Calculated properties

Task: estimate the PBEsol result for a substitutional S impurity at the P site in zinc-blende indium(III) phosphide (F-43m) (charge +1).
Answer: on-site force constant of S (in any direction) 6.4 eV/Å²

Task: estimate the PBEsol on r²SCAN geometries result for an interstitial Cs atom in OSG (SiCOH) with two methyl groups per three Si atoms (charge +1, Fermi level at mid-gap, mean over cells' lowest sites) (remark: not checked against measurements; the glass is a bond-switching model).
Answer: solution energy (against bulk Cs) -1.94 eV and solution energy (against a free Cs atom) -2.72 eV

Task: estimate the r2SCAN result for polar orthorhombic (Pca21) HfO2 with Y on 3.12% of the cation sites and Ta on 3.12% of the cation sites (stress-free, one quasi-random Hf30YTaO64 cell, uniform polarization reversal with the polar and spacer layers swapping roles) (remark: not checked against measurements; another path to the same state is lower).
Answer: switching barrier 58.5 meV per formula unit

Q: What does RPBE give for the Σ35 (513)[11-2] symmetric tilt grain boundary in fcc Al (remark: the same calculation in r2SCAN missed its lab check)?
A: The grain boundary energy is 0.429 J/m².